Calculated properties

| Crystal | Symmetry | System | Method | Remark | Result |
|---|---|---|---|---|---|
| structurally distorted (100)-oriented cubic TaN with a bare surface | - | C atom (bonded to 3 H and C; one of 2 alike) of intact adsorbed AlMe2(OiPr), coverage = 0.65/nm2 | r2SCAN on r2SCAN+rVV10 geometries | the thin slab distorts; the surface is metastable, as it has a lower form; the hole is probably overscreened in this small cell | C Bader charge (core-hole state, incl. hole charge) -1.14 e; number of electrons gained by the adsorbate on core-hole formation from Bader analysis, which overestimates the charge transfer 0.37 |
| W(110) slab with a p(2×1) array of O adatoms in threefold-coordinated hollows (½ monolayer) | - | C atom (in C2H6N; bonded to 3 H and N; one of 2 alike) of the adsorbed product of the step SiMe3(NMe2) → SiMe3* + NMe2*, coverage = 0.88/nm2 | r2SCAN on r2SCAN+rVV10 geometries | the product may have lower forms | Bader atomic charge q(C) in the electronic ground state 0.36 e; C Bader charge (core-hole state, incl. hole charge) -0.76 e; number of electrons gained by the adsorbate on core-hole formation from Bader analysis, which overestimates the charge transfer 0.44; initial-state C 1s CLS range over like atoms (max − min) 0.30 eV |
| AlN(10-10), with one NH2 on each top Al and one H on each top N | - | C atom (in C6H18N3Sn; bonded to 3 H and N; one of 6 alike) of the adsorbed product of the step N-H* + Sn(NMe2)4 → N-Sn(NMe2)3* + HNMe2, coverage 1.08 per nm² | r2SCAN on r2SCAN+rVV10 geometries | the product may have lower forms | Bader atomic charge q(C) in the electronic ground state 0.33 e; C Bader charge (core-hole state, incl. hole charge) -0.78 e; number of electrons gained by the adsorbate on core-hole formation from Bader analysis, which overestimates the charge transfer 0.15; initial-state C 1s CLS range over like atoms (max − min) 0.51 eV |
| 4H-SiC | P63mc | N interstitial paired with a S substitutional on C, 4H phase, q = +1, C lattice site with 4 C–Si distances of 1.88–1.90 Å | r2SCAN meta-GGA | - | C Bader charge (one atom, 2.9 Å from the defect center) -2.72 e; Si Bader charge (one atom, 2.9 Å from the defect center) 2.72 e; C Bader charge (one atom, 3.1 Å from the defect center) -2.72 e; Si Bader charge (one atom, 3.2 Å from the defect center) 2.72 e; C Bader charge (one atom, 3.3 Å from the defect center) -2.62 e; C Bader charge (one atom, 3.5 Å from the defect center) -2.76 e |
| clean Cu(111) surface | - | C atom (in C5H5; bonded to H and 2 C, and to Cu of the surface; one of 5 alike) of reacted LaCp3 (split into C10H10La (on Cu) and C5H5 (on Cu)), coverage = 1.14/nm2 | r2SCAN on r2SCAN+rVV10 geometries | other products may be lower | Bader atomic charge q(C) in the electronic ground state -0.12 e; C Bader charge (core-hole state, incl. hole charge) -1.24 e; number of electrons gained by the adsorbate on core-hole formation from Bader analysis, which overestimates the charge transfer 0.70; initial-state C 1s CLS range over like atoms (max − min) 0.19 eV |
| bare m-HfO2(001) surface | - | C atom (bonded to 3 H and Si; one of 3 alike) of intact adsorbed SiMe3Cl, coverage = 0.95/nm2 | r2SCAN on r2SCAN+rVV10 geometries | the surface is metastable, as it has a lower form; at best metastable, as a reacted form is lower; a bond of the surface opens | Bader atomic charge q(C) in the electronic ground state -0.79 e; C Bader charge (core-hole state, incl. hole charge) -1.43 e; number of electrons gained by the adsorbate on core-hole formation from Bader analysis, which overestimates the charge transfer 0.09; initial-state C 1s CLS range over like atoms (max − min) 0.31 eV |
| hydroxylated (-111) surface of monoclinic ZrO2 with 4.5 bridging OH groups per nm² | - | C atom (bonded to 2 H and 2 C) of intact adsorbed Si(nPr)Cl3, coverage = 0.75/nm2 | r2SCAN on r2SCAN+rVV10 geometries | partly dissociated, with a bond stretched by over 18%; at best metastable, as a reacted form is lower; a bond of the surface opens | Bader atomic charge q(C) in the electronic ground state 0.09 e; C Bader charge (core-hole state, incl. hole charge) -1.07 e; number of electrons gained by the adsorbate on core-hole formation from Bader analysis, which overestimates the charge transfer 0.13 |
| hydroxylated hexagonal La2O3(0001) (10.0 OH/nm²) | - | C atom (in C8H20N2OTa; bonded to 3 H and C; one of 5 alike) of the adsorbed product of the step O-Ta(NtBu)(NEt2)2* + H2O → O-Ta(NtBu)(NEt2)(OH)* + HNEt2 (earlier: Ta(NtBu)(NEt2)3 binds at O-H and loses NEt2 as HNEt2), coverage = 0.83/nm2 | r2SCAN on r2SCAN+rVV10 geometries | one of several forms of this termination; the surface is metastable, as it has a lower form; the product may have lower forms | Bader atomic charge q(C) in the electronic ground state -0.05 e; initial-state C 1s CLS range over like atoms (max − min) 0.57 eV |